DFT results

## cubic Sr$_{3}$GeS (space group Pm$\bar{3}$m, cubic)
BEEF-vdW results
longitudinal wave velocity of the polycrystalline aggregate: 4.072 km s⁻¹
transverse sound velocity v$_{t}$ of the polycrystalline aggregate: 2.435 km s⁻¹
Debye temperature from elastic wave velocities: 242.4 K

## La4PdPt3Si4 (space group P1), C2 order
r2SCAN-L results
computed E$_{g}$: 0.00 eV

## Y2GaAl4Si (space group Amm2), +1.5% biaxial strain in the (001) plane, other dimensions held
hybrid DFT (HSE06) results
computed E$_{g}$: 0.00 eV

## TaPt3Se6Te2 (space group P3m1)
MACE-MPA-0 (machine-learned potential) results
remark: doubtful: it includes the strain energy of another functional's geometry
ΔH$_{f}$: -0.43 eV per atom

## HfTi2Cr2N5 (space group R3m), +2.4% biaxial strain in the (0001) plane
HSE12 results
average DOS within approximately ±0.2 eV of the Fermi level: 0.130 states/eV per atom
spin polarization near E$_{F}$: -27.96 %
maximum atom-resolved spin moment: 2.636 μB
E$_{strained}$ − E$_{unstrained}$: 20.04 meV per atom
mean in-plane stress σ$_{∥}$ (positive = tensile): 13.52 GPa

## tetragonal Hg$_{3}$NiTi$_{8}$ (space group P4/mmm, tetragonal)
PET-OMat-S (machine-learned potential) results
ΔH$_{f}$: -0.14 eV per atom

## hexagonal Na$_{2}$Zn$_{2}$GeSn (space group P$\bar{6}$m2, hexagonal)
DFT-PBEsol results
remark: doubtful
average DOS within approximately ±0.2 eV of the Fermi level: 0.357 states/eV per atom

## Cu₂KRb₃Sb₂ (space group Pm, no. 6), uniaxial [100] strain of -3.6%, laterally clamped
DFT (r2SCAN) results
E$_{strained}$ − E$_{unstrained}$: 4.352 meV per atom
axial stress under uniaxial loading (tensile positive): -1.076 GPa

## orthorhombic PdPt$_{2}$Ru$_{8}$Mn (space group Amm2, orthorhombic)
DFT-PBEsol results
remark: not the ground state
average DOS within approximately ±0.4 eV of the Fermi level: 1.087 states/eV per atom
spin polarization near E$_{F}$: 2.87 %
maximum atom-resolved spin moment: 2.656 μB

## ScIrAl (space group P-62m)
DFT (r2SCAN) results
average DOS within approximately ±0.2 eV of the Fermi level: 0.614 states/eV per atom
G$_{VRH}$: 30.90 GPa
Young's modulus (Voigt–Reuss–Hill average): 86.65 GPa
C$_{11}$: 185.2 GPa
C$_{12}$: 122.3 GPa
C$_{13}$: 139.1 GPa

## triclinic C$_{20}$H$_{20}$F$_{6}$O$_{4}$PS$_{12}$ (space group P$\bar{1}$, triclinic), at 0.5 GPa
r2SCAN+D3(BJ) results
ΔV/V: -3.305 %

## COSe (space group R3m), on the lattice of COS
HSE06+D3 results
computed lowest direct band-gap energy E$_{dir}$: 5.292 eV
G$_{VRH}$: 4.38 GPa
Young's modulus (Voigt–Reuss–Hill average): 11.26 GPa
C$_{11}$: 12.16 GPa
C$_{12}$: 5.19 GPa
C$_{13}$: 2.37 GPa

## trigonal Ti$_{3}$HfC$_{2}$Se$_{2}$ (space group P3m1, trigonal)
PET-OMat-S (machine-learned potential) results
lowest q = 0 optical phonon frequency ν$_{opt}$ (minus sign if imaginary): 98.82 cm^-1

## hexagonal Co$_{6}$TiGe$_{6}$ (space group P6/mmm, hexagonal), -0.75% uniaxial strain along [0001]
vdW-DF results
average DOS within approximately ±0.4 eV of the Fermi level: 0.911 states/eV per atom
E$_{strained}$ − E$_{unstrained}$: 0.467 meV per atom
axial stress under uniaxial loading (tensile positive): -1.813 GPa

## Mo2WVSe5Te3 (space group Pm), at 3 GPa
rev-vdW-DF2 results
average volume per atom: 21.0 Å³/atom

## orthorhombic Ga$_{2}$Ca$_{2}$O$_{5}$ (space group Ima2, orthorhombic)
DFT-PBEsol results
computed lowest direct band-gap energy E$_{dir}$: 2.318 eV

## tetragonal rubidium calcium trichloride (RbCaCl$_{3}$) (space group P4/mbm, tetragonal), on the lattice of RbSrCl3
BEEF-vdW results
computed E$_{g}$: 4.96 eV

## hexagonal titanium(IV) carbide (TiC) (space group P6$_{3}$/mmc, hexagonal), at 6 GPa
hybrid DFT (HSE06) results
computed E$_{g}$: 0.00 eV

## monoclinic Sn$_{4}$Mg$_{3}$GeO$_{8}$ (space group Pm, monoclinic), at 1.5 GPa
r2SCAN0 results
computed E$_{g}$: 1.82 eV

## tetragonal Zn$_{2}$Co$_{2}$La (space group I4/mmm, tetragonal)
hybrid DFT (HSE06) results
remark: doubtful: a missing or small moment may come from starting with too little spin, or none
average DOS within approximately ±0.2 eV of the Fermi level: 0.562 states/eV per atom
C$_{11}$: 78.09 GPa
C$_{12}$: 107.6 GPa
C$_{13}$: 83.43 GPa
C$_{33}$: 159.1 GPa
C$_{44}$: 37.62 GPa

## rhombohedral RhSrH$_{6}$ (space group R$\bar{3}$m, rhombohedral)
hybrid DFT (HSE06) results
ΔH$_{f}$: -0.09 eV per atom

## rhombohedral Ga$_{4}$N$_{3}$P (space group R3m, rhombohedral), at 2 GPa
DFT (r2SCAN) results
length of lattice vector a: 3.324 Å
c-axis lattice parameter: 33.14 Å
D$_{calc}$: 5.529 g/cm³
mean nearest-neighbour distance: 1.987 Å
shortest N–neighbor distance in the first coordination shell: 1.940 Å
distance from N to its farthest first-shell neighbor: 2.010 Å

## hexagonal Ga$_{3}$PtCd$_{3}$Ge$_{2}$ (space group P$\bar{6}$2m, hexagonal)
DFT (LDA) results
remark: doubtful
average DOS within approximately ±0.2 eV of the Fermi level: 0.443 states/eV per atom

## monoclinic Cu$_{2}$Ni$_{4}$Co (space group C2/m, monoclinic)
DFT (LDA) results
magnetic moment: 0.48 Bohr magnetons per atom